Simulation summary

1. CdHg3Se3S in R3m: PBE0-1/3 (remark: doubtful: it includes the strain energy of another functional's geometry) CdHg₃Se₄–CdHg₃S₄ mixing energy (P4̄3m endmembers as reference) 4.143 meV per atom